initially bare amorphous InGaZnO$_4$, then with 6.0 HCl per nm² added, recoil ejection of Cl from the surface, Cl atom 0.59 Å below the topmost atom, with 1 Cl-Zn bond to the surface, 5.093 eV recoil along the outward surface normal, 1.16 nm² cell, 0 K, single trajectory; r²SCAN molecular dynamics (remark: a learned potential made the glass); Cl rise (t = 101.8 fs): 3.51 Å